First-principles data

## ZrO2 (P21/c), baddeleyite structure, axes a < b < c, β = 99°, in shear on (011) along [100], other stresses relaxed
r²SCAN results
remark: not checked against measurements; the functionals may not fail in the same way; the crystal gives way abruptly
engineering shear strain at the peak stress: 14 %

## W5Si3 (I4/mcm), W5Si3-type phase, under pure shear stress on (110) along [001]
RPBE results
remark: not checked against measurements
engineering shear strain at the peak stress: 25.6 %